Within DD-PBE0 on HSE06 geometries, Sc on Hf's site next to Zr on Hf's site in monoclinic HfO2 (P21/c) (charge 0, spin 1/2, about C1 symmetry, nucleus: O with 2 Hf at 2.14 to 2.23 Å and 1 Sc at 2.19 Å, with the most spin) is found to have an isotropic ¹⁷O hyperfine coupling a of -41.8 MHz, an axial ¹⁷O hyperfine coupling b (A∥ = a + 2b) of -120 MHz, a quadrupole coupling eQVzz/h of ¹⁷O of -14.1 MHz and a net spin on the atom (in its Voronoi cell) of 0.808 electrons.
Within r²SCAN on HSE06 geometries, zirconium-site tantalum next to zirconium-site silicon (Ta_Zr–Si_Zr) in baddeleyite (zirconia) (charge 0, spin 1/2, about C1 symmetry, nucleus: O with 1 Si at 1.69 Å and 2 Zr at 2.13 to 2.18 Å, 1.69 Å from the atom with the most spin) (remark: this charge is never the stable one; in a test radical the isotropic part was over 25% off the all-electron value) is found to have an isotropic ¹⁷O hyperfine coupling a of -37.1 MHz and an axial ¹⁷O hyperfine coupling b (A∥ = a + 2b) of -8.33 MHz.
C on Al's site next to Zn on Al's site in α-Al2O3 (R-3c) (charge +1, spin 1/2, about C1 symmetry, nucleus: O with 4 Al at 1.84 to 1.98 Å, 2.63 Å from the atom with the most spin) was studied in r²SCAN on HSE06 geometries (remark: in a test radical the isotropic part was over 25% off the all-electron value), where its isotropic ¹⁷O hyperfine coupling a equals -1.60 MHz and its axial ¹⁷O hyperfine coupling b (A∥ = a + 2b) equals -3.63 MHz.
Within PBEsol on HSE06 geometries, titanium-site rhodium (Rh_Ti) in rutile titanium dioxide (charge +2, spin 3/2, about C2 symmetry, nucleus: O with 1 Rh at 1.97 Å and 2 Ti at 1.97 to 1.98 Å, 1.97 Å from the atom with the most spin, mean of 2 alike) (remark: the ground state is unsure) is found to have an isotropic ¹⁷O hyperfine coupling a of -0.33 MHz, an axial ¹⁷O hyperfine coupling b (A∥ = a + 2b) of -1.69 MHz, a quadrupole coupling eQVzz/h of ¹⁷O of -5.48 MHz and a net spin on the atom (in its Voronoi cell) of 0.050 electrons.
Hafnium-site magnesium next to oxygen-site carbon (Mg_Hf–C_O) in HfZrO4 (HZO) (Pc) (polar orthorhombic phase, Hf and Zr in alternate (001) planes, charge +1, spin 1/2, on the O site with 2 Hf and 1 Zr at a mean 2.11 Å, about C1 symmetry, nucleus: O with 1 Mg at 2.03 Å, 2 Zr at 2.15 to 2.17 Å and 1 Hf at 2.22 Å, 3.22 Å from the atom with the most spin) was studied in DD-PBE0 on HSE06 geometries (remark: this charge is never the stable one), where its isotropic ¹⁷O hyperfine coupling a equals -8.22 MHz, its axial ¹⁷O hyperfine coupling b (A∥ = a + 2b) equals -2.10 MHz, its quadrupole coupling eQVzz/h of ¹⁷O equals 1.36 MHz and its net spin on the atom (in its Voronoi cell) equals 0.019 electrons.
Yttrium-site bismuth (Bi_Y) in bixbyite yttrium oxide (charge +1, spin 1/2, on the Y site with 6 O at a mean 2.28 Å, about S6 symmetry, nucleus: O with 4 Y at 2.24 to 2.33 Å, 4.7 Å from the atom with the most spin, mean of 6 alike) was studied in r²SCAN on HSE06 geometries (remark: this charge is never the stable one; in a test radical the isotropic part was over 25% off the all-electron value), where its isotropic ¹⁷O hyperfine coupling a equals -1.68 MHz and its axial ¹⁷O hyperfine coupling b (A∥ = a + 2b) equals -1.00 MHz.
Gallium-site beryllium (Be_Ga) in monoclinic gallium oxide (charge +1, spin 1, on the Ga site with 4 O at a mean 1.84 Å, about C1 symmetry, nucleus: O with 3 Ga at 1.87 to 1.99 Å, 4.65 Å from the atom with the most spin) was studied in HSE06 (remark: a lower, rearranged state exists), where its isotropic ¹⁷O hyperfine coupling a equals -23.6 MHz, its axial ¹⁷O hyperfine coupling b (A∥ = a + 2b) equals -18.0 MHz, its quadrupole coupling eQVzz/h of ¹⁷O equals 1.66 MHz, its field-gradient asymmetry η equals 0.02, its net spin on the atom (in its Voronoi cell) equals 0.211 electrons and its net s spin on the atom (in its PAW sphere) equals 0.007 electrons.
Within DD-PBE0 on HSE06 geometries, magnesium-site silver (Ag_Mg) in rock-salt magnesium oxide (charge +2, spin 1/2, about D4h symmetry, nucleus: O with 1 Ag at 2.02 Å and 5 Mg at 2.15 to 2.27 Å, 2.02 Å from the atom with the most spin, mean of 4 alike) is found to have an isotropic ¹⁷O hyperfine coupling a of -9.61 MHz, an axial ¹⁷O hyperfine coupling b (A∥ = a + 2b) of -7.27 MHz, a quadrupole coupling eQVzz/h of ¹⁷O of -8.86 MHz and a net spin on the atom (in its Voronoi cell) of 0.037 electrons.